Fr2MoOCl5 (space group I4mm), neutral O vacancy, 36-atom cell by r²SCAN+rVV10 → cell spin magnetic moment 6 μB, highest spin magnetic moment among all atomic sites 2.126 μB